DFT results

crystal; space group; case; theory; result
Mg2CdSn3O6; P1; -; r2SCAN+D3(BJ); "lattice parameter a 5.405 Å; length of lattice vector b 5.427 Å; lattice constant c 7.652 Å"
Ga2Zn6SrBa5; P1; close pair; r²SCAN; "lattice parameter a 6.170 Å; length of lattice vector b 9.499 Å; lattice constant c 15.11 Å; shortest Sr–Sr distance 3.963 Å"
ScSbNi2O6; R3; substitutional vanadium impurity at the nickel site (site 2 of 2), 1 in 8; r²SCAN; "lattice parameter a 5.172 Å; lattice constant c 14.10 Å; average of the 6 shortest interatomic distances from the doping site 2.101 Å; atomic volume change ΔΩ/Ω0 0.606 %"
MnLiCs2O4; Cmc2_1; substitutional nitrogen impurity at the oxygen site (N_O) (site 2 of 3), 1 in 16; HSE06; "lattice parameter a 6.003 Å; length of lattice vector b 12.32 Å; lattice constant c 8.206 Å; average distance from the impurity site to its closest neighbour 1.568 Å; atomic volume change ΔΩ/Ω0 0.634 %"
CuPt6Sb; P4/mmm; substitutional zinc impurity at the platinum site (Zn_Pt) (next to 4 Cu and 8 Pt), 1 in 24; r²SCAN; "lattice parameter a 3.946 Å; lattice constant c 7.936 Å; average of the 12 shortest interatomic distances from the doping site 2.727 Å; atomic volume change ΔΩ/Ω0 -0.329 %"
Cu3Ag2; P4_2/m; -; PBEsol; "lattice parameter a 5.944 Å; lattice constant c 3.827 Å"
HgKRbTe; F-43m; -; r²SCAN; lattice parameter a 8.467 Å
VMoSe3Te; P3m1; substitutional bismuth impurity at the vanadium site (Bi_V), 1 in 4; rev-vdW-DF2; "lattice parameter a 3.472 Å; lattice constant c 12.98 Å; average of the 6 shortest interatomic distances from the doping site 2.800 Å; atomic volume change ΔΩ/Ω0 5.795 %"
Cd3PbSe2Te2; Cm; substitutional antimony impurity at the selenium site (Sb_Se) (4-fold site), 1 in 8; r²SCAN; "lattice parameter a 16.83 Å; length of lattice vector b 4.508 Å; lattice constant c 7.815 Å; average of the 4 shortest interatomic distances from the doping site 2.795 Å; atomic volume change ΔΩ/Ω0 2.458 %"
InNaK2Br4; P2/m; substitutional lead impurity at the sodium site (Pb_Na), 1 in 4; r²SCAN; "lattice parameter a 7.822 Å; length of lattice vector b 4.740 Å; lattice constant c 7.972 Å; average of the 6 shortest interatomic distances from the doping site 3.358 Å; atomic volume change ΔΩ/Ω0 1.867 %"
AuY15O24; R-3; -; HSE06; "lattice parameter a 14.92 Å; lattice constant c 9.187 Å"
Ta4BaO6; P4/mmm; substitutional potassium impurity at the barium site (K_Ba), 1 in 4; r²SCAN; "lattice parameter a 4.174 Å; lattice constant c 8.177 Å; average of the 12 shortest interatomic distances from the doping site 2.925 Å; atomic volume change ΔΩ/Ω0 -0.480 %"
FeSi2; P4/mmm; Pt substituting for Si, 1 in 16; r²SCAN; "lattice parameter a 2.680 Å; lattice constant c 5.194 Å; average of the 5 shortest interatomic distances from the doping site 2.514 Å; atomic volume change ΔΩ/Ω0 1.740 %"
B-Ta2O5; -; substitutional gallium impurity at the tantalum site (Ga_Ta), 25% Ga; HSE06; "lattice parameter a 12.68 Å; length of lattice vector b 4.950 Å; lattice constant c 5.529 Å; average of the 6 shortest interatomic distances from the doping site 1.981 Å; atomic volume change ΔΩ/Ω0 0.727 %"
SrIr2Zn; R-3m; Ni substituting for Ir, 1 in 16; PBEsol; "lattice parameter a 4.380 Å; lattice constant c 16.02 Å; average of the 7 shortest interatomic distances from the doping site 2.548 Å; atomic volume change ΔΩ/Ω0 -0.927 %"
Mg2Sc3Hf; P4/mmm; -; r²SCAN; "lattice parameter a 3.249 Å; lattice constant c 13.31 Å; crystallographic density Dx 4.279 g/cc; mean nearest-neighbor separation 3.167 Å; mean Hf–neighbor distance (12 nearest neighbors) 3.181 Å"